First-principles data

Task: estimate the transition-state theory on HSE06-D3(BJ)//r²SCAN+rVV10 result for the reaction O-H* + MoCl5 → O-MoCl4* + HCl at a full inhibitor layer of ethanol (bound by EtOH + OH* → C2H5O* + H2O; 3.4 per nm²), less one molecule per cell, on amorphous SiO2 with 4.1×10¹⁴ OH/cm² (1.45 nm² slab cell, gas phase at 10 Pa) (remark: not checked against measurements; from a constrained structure, not a true saddle; one patch of a glass that a learned potential made; the slab has a lower form; with estimated vibrations).
Answer: Arrhenius activation energy of the reaction from the adsorbed state (400 °C) 0.73 eV, log10 of the rate constant of the reaction from the adsorbed state in s⁻¹ (400 °C) 7.7 and log10 of the reaction probability per collision (400 °C) -2.0

Task: estimate the transition-state theory on optB88-vdW//r²SCAN+rVV10 result for the reaction Hf(MeCp)2Me(OMe) → C14H19HfO* + H* (by C-H scission; Hf(MeCp)2Me(OMe) = methoxo(methyl)bis(methylcyclopentadienyl)hafnium) at a full inhibitor layer of butanal (bound by butanal → C4H7O* + ½ H2; 3.8 per nm²) on bare Ru(0001) (1.57 nm² cell, gas at 10 Pa) (remark: not checked against measurements; the inhibitors move aside, over an unknown barrier; with estimated vibrations).
Answer: Arrhenius activation energy of the reaction from the adsorbed state (250 °C) 1.54 eV, log10 of the rate constant of the reaction from the adsorbed state in s⁻¹ (250 °C) -4.3 and log10 of the reaction probability per collision (250 °C) -14.3

Q: What does transition-state theory on optB88-vdW//r²SCAN+rVV10 give for the reaction N-H* + MoO2(acac)2 → N-MoO2(acac)* + Hacac (MoO2(acac)2 = bis(acetylacetonato)dioxomolybdenum) at a full inhibitor layer of acetylacetone (enol) (bound by Hacac + NH2* → C5H7O2* + NH3; 3.4 per nm²) on amorphous Si3N4 surface with 4.3 NH2 nm⁻² and 4.3 NH nm⁻² (1.16 nm² slab cell, gas phase at 10 Pa) (remark: not checked against measurements; crowded by its periodic images; from a constrained structure, not a true saddle; its edge-sharing tetrahedra may be unusually reactive; one patch of a glass that a learned potential made; the slab has a lower form; with estimated vibrations)?
A: The Arrhenius activation energy of the reaction from the adsorbed state (250 °C) is 4.65 eV and the log10 of the rate constant of the reaction from the adsorbed state in s⁻¹ (250 °C) is -33.2.

Q: What does transition-state theory on optB88-vdW//r²SCAN+rVV10 give for the reaction HfCp(NMe2)3 → C11H22HfN3* + H* (by C-H scission; HfCp(NMe2)3 = (cyclopentadienyl)tris(dimethylamido)hafnium) at a full inhibitor layer of butyl(dimethylamino)dimethylsilane (bound by SiMe2(nBu)(NMe2) → SiC8H20N* + ½ H2; 2.0 per nm²) on bare W(110) surface (1.48 nm² slab cell, gas phase at 10 Pa) (remark: not checked against measurements; with estimated vibrations)?
A: The Arrhenius activation energy of the reaction from the adsorbed state (250 °C) is 1.56 eV, the log10 of the rate constant of the reaction from the adsorbed state in s⁻¹ (250 °C) is -6.8 and the log10 of the reaction probability per collision (250 °C) is -15.2.